Calculations on a surface Ta atom (bonded to 5 N, and to N of the adsorbate; 0.6 Å below the adsorbate-free surface's top heavy atom; one of 2 alike) beside intact adsorbed SiH(NMe2)3 on bare cubic TaN(100), distorted (coverage 0.65 per nm²) with r²SCAN+rVV10 (remark: the thin slab distorts; the surface is metastable, as it has a lower form) yield a shortest bond length Ta-N of 2.21 Å, a longest bond length Ta-N of 2.32 Å and a bond length Ta-N (to the adsorbate) of 2.28 Å.